Calculated properties

| Compound | Symmetry | Method | ΔE_f [eV atom⁻¹] |
|---|---|---|---|
| Rh4MoTi5 | P4/mmm | MACE-MPA-0 (machine-learned potential) | -0.66 |